{"compound": "dried amorphous SiO2 surface with strained, exposed Si and a free OH density of 1.4 nm⁻²", "system": "surface O atom (bonded to 2 Si, and to Hf of the adsorbate; 0.7 Å below the adsorbate-free surface's top heavy atom) beside intact adsorbed Hf(MeCp)2Me(OMe), adsorbate coverage of 0.69 per nm²", "method": "HSE06 ΔSCF on r2SCAN+rVV10 geometries", "remark": "its lab check passed, but had no case like this; one small patch, and a learned potential made the glass; the surface is metastable, as it has a lower form", "oxygen 1s ionisation energy referred to the adsorbate-free surface's vacuum level after calibration against a single measured line [eV]": 536.86, "O 1s BE shift from the substrate signal [eV]": -1.30}